otherwise H-covered 3C-SiC(001)-2×1, band of the bend of SiH bonded to two C and Si (the lower in wavenumber of 2 such; one mode per cell) at the reacting site before the step C2H2(g) → C2H2* (at the two atoms of one dimer (bare Si and bare Si)), 1.5 nm² cell | r2SCAN+rVV10 (remark: less sure, as it couples to atoms that were held) | ω_harm 651 cm-1 | harmonic vibrational frequency upon H-to-D isotopic substitution 486 cm-1
YAG garnet, point defect La_Al, on the 16a site with 6 O neighbours at a mean 1.92 Å | HSE06 (remark: a charge may not be stable) | zero-phonon transition energy for electron capture by the q = +1 defect 5.90 eV | relaxation energy for electron capture in charge state +1 1.50 eV | mean phonon energy E_ph for capture of an electron by the +1 charge state 65 meV | lower bound to the Huang-Rhys S factor for electron capture at a centre in charge state +1 23.1 | classical barrier for nonradiative electron capture in the +1 charge state 3.22 eV | emission peak energy for radiative electron capture in charge state +1 4.40 eV